First-principles data

## bilayer Bi2Se3
r²SCAN+rVV10 results
normal stiffness: 39.1 GPa/nm
shear stiffness: 17.7 GPa/nm
gap between the layers' outermost nuclei: 2.81 Å

## bilayer PtTe
r²SCAN+rVV10 results
normal stiffness: 108 GPa/nm
shear stiffness: 42.8 GPa/nm
gap between the layers' outermost nuclei: 2.74 Å

## PbF$_4$ bilayer
r²SCAN+rVV10 results
remark: this method failed a lab check: normal stiffness
normal stiffness: 108 GPa/nm

## PtTeSe bilayer
r²SCAN+rVV10 results
normal stiffness: 65.6 GPa/nm
shear stiffness: 62.5 GPa/nm
gap between the layers' outermost nuclei: 2.54 Å

## PdS$_2$ bilayer
r²SCAN+rVV10 results
normal stiffness: 80.6 GPa/nm
shear stiffness: 23.1 GPa/nm
gap between the layers' outermost nuclei: 2.51 Å